Calculated properties

## Gd3FeAlS7 in P63, gadolinium-155 Mössbauer spectra
r²SCAN results
Gd isomer shift relative to the SmPd3 source: 0.58 mm/s

## La3GdO4Br4 in P4mm, 155Gd Mössbauer spectrum
r²SCAN results
Gd isomer shift relative to the SmPd3 source: 0.58 mm/s
Gd Mössbauer quadrupole coupling constant e²qQ: 8.60 mm/s
principal component of the electric field gradient at the gadolinium site: 19.5 ×10²¹ V/m²
quadrupole asymmetry parameter for gadolinium: 0.00